Simulation summary

vdW-DF-cx predicts that AlNbO4 (aluminum niobate) (C2/c, No. 15) has a theoretical energy gap of 2.6 eV.
HSE06 hybrid DFT predicts that the ordered MgSe0.5Te0.5(1 1 0) surface (P4/mmm, No. 123) (film thickness 11.4 Å) has a theoretical energy gap of 1.9 eV.